First-principles data

## MnNi5Fe2 [I4/mmm], -1% biaxial strain in the (001) plane
r2SCAN results
net magnetization: 1.5 μB/atom

## Rb2UBr6 [Fm-3m], +1.5% biaxial strain in the (001) plane
PBEsol results
net magnetization: 0.2 μB/atom

## AlB2-type chromium diboride, (0001) in-plane biaxial strain of +1%
HSE06 results
net magnetization: 0.8 μB/atom

## CrCo$_{7}$ [No. 123]
vdW-DF-cx results
remark: doubtful
net magnetization: 0.9 μB/atom

## Zr$_{6}$FeZn$_{5}$ [No. 71]
GAM results
net magnetization: 0.1 μB/atom

## AgNiF4 [P21/c], spins up-up-down-down
PBEsol results
net magnetization: 0.0 μB/atom

## orthorhombic MnCoSi [Pnma], -1% uniaxial strain along [010]
TM results
net magnetization: 1.2 μB/atom

## PuGe [No. 62], (100) in-plane biaxial strain of +1.5%
PBEsol results
net magnetization: 2.9 μB/atom

## CrRuP [No. 62], pressurized to 2.5 GPa
PBEsol results
net magnetization: 0.0 μB/atom

## Fe$_{3}$GaIn$_{2}$ [No. 123]
LDA results
remark: doubtful: it relaxed to a cell whose proportions differ from the given one's by over 8%
net magnetization: 0.6 μB/atom

## Mn$_{4}$Co$_{2}$SiGe [No. 115]
HLE17 results
net magnetization: 2.0 μB/atom

## Ru3Co2 [I4/mmm], +1.2% uniaxial strain along [001]
LDA results
remark: doubtful
net magnetization: 0.4 μB/atom